compound; system; method; atomic charge of the reacting Br atom at the transition state from Bader analysis [e]
Ni(111) with 1.2 Br per nm² on its terrace; etch step *Ni + *Br → NiBr(g) (the Ni is an adatom, and takes Br from the terrace), 0.83 nm² cell; r²SCAN+rVV10; -0.46